crystal & symmetry & theory & remark & result \\
\hline
Ca2ScPd4Sn3 & P-4m2 & DFT (r2SCAN) & - & average Ca Bader charge 1.44 e; average Sc Bader charge 1.52 e; average Pd Bader charge -1.07 e; average Sn Bader charge -0.03 e \\
Sn4SeS5 & C2/m & r2SCAN+rVV10 & - & ε$_1$ at 633 nm 7.3; imaginary dielectric function ε$_2$(633 nm) 6.8 \\
Li$_3$Al$_2$RhO$_6$ & C2/m, no. 12 & DFT (r2SCAN) & - & effective mass of electrons at an angle of 9° to the crystallographic a axis 1.9 m₀; electron m* (∥ b) 4.9 m₀; m$_e$* (9° from c*) 6.2 m₀ \\
Y2ScRuGa3Ge2 & Amm2 & DFT (r2SCAN) & - & occupation n_4p per Ge atom 3.1; centroid of the occupied Ge 4p PDOS (E$_F$ = 0) -2.86 eV \\
FrLiAmO$_3$ & Cmcm, no. 63 & DFT (r2SCAN) & - & partial DOS of Am 6d states at E$_F$ per eV and Am atom 0.043; partial DOS of Am 5f states at E$_F$ per eV and Am atom 1.12; partial DOS of O 2p states at E$_F$ per eV and O atom 0.11 \\
Tb$_2$HfS$_5$ & Pnma, no. 62 & DFT (r2SCAN) & 4f levels left out & first-order pressure coefficient of the electronic gap -17.7 meV/GPa; calculated band gap volume deformation potential 1.63 eV; calculated hydrostatic deformation potential of the lowest direct gap (dE/d ln V) 1.63 eV; incompressibility K 92.1 GPa \\
CaPd$_3$Sn$_2$ & Pnma, no. 62 & DFT (r2SCAN) & - & V$_{zz}$(Ca) -1.24 ×10²¹ V/m²; η$_Q$(Ca) 0.39; magnitude of C$_Q$(Ca) 1.22 MHz; highest Ca NQR frequency 0.258 MHz \\
Cu3Ag & P4/nmm & DFT (r2SCAN) & - & partial DOS of Cu 3d states at E$_F$ per eV and Cu atom 0.098; partial DOS of Ag 4d states at E$_F$ per eV and Ag atom 0.043 \\